Q: What does rVV10 give for C5 Ta3 V2 (space group C2/m) (remark: doubtful: it includes the strain energy of another functional's geometry)?
A: The E_form is -0.5 eV per atom.

Q: What does optB88-vdW give for C1 Ge2 Si1 (space group R3m) (remark: doubtful: it includes the strain energy of another functional's geometry)?
A: The E_form is 0.5 eV per atom.

Q: What does rev-vdW-DF2 give for ZnGeO2 (space group Pnma)?
A: The E_form is -1.2 eV per atom.

Task: estimate the DFT (PBEsol) result for ordered W0.5Mo0.5O3 (space group Pmm2) (remark: doubtful: it includes the strain energy of another functional's geometry).
Answer: E_form -2.1 eV per atom

Task: estimate the r2SCAN+rVV10 result for Zr2TiC3 (space group P-3m1) (remark: doubtful: it includes the strain energy of another functional's geometry).
Answer: E_form -1.0 eV per atom

Task: estimate the DFT (PBEsol) result for ordered Cu2Sb0.5As0.5 (space group P4mm).
Answer: E_form 0.0 eV per atom

Q: What does PET-MAD-S 1.6 (machine-learned potential) give for Zn2GeTe3 (space group P3m1) (remark: doubtful: it includes the strain energy of another functional's geometry)?
A: The E_form is -0.3 eV per atom.

Task: estimate the r2SCAN meta-GGA result for Pt2 Si2 Th1 (space group I4/mmm).
Answer: E_form -1.1 eV per atom

Task: estimate the DFT (PBEsol) result for Sn3Ge6Si (space group R3m).
Answer: E_form 0.1 eV per atom

Q: What does PET-OMAD-S (machine-learned potential) give for ordered Hf0.5Ti0.5N (space group P-6m2)?
A: The E_form is -1.9 eV per atom.

Task: estimate the r2SCAN meta-GGA result for Co3 Fe3 Mn2 (space group Pmm2) (remark: doubtful: it includes the strain energy of another functional's geometry).
Answer: E_form 0.4 eV per atom

Q: What does DFT (PBE) give for S1 Ta1 Te1 (space group P-6m2) (remark: doubtful: it includes the strain energy of another functional's geometry)?
A: The E_form is -0.6 eV per atom.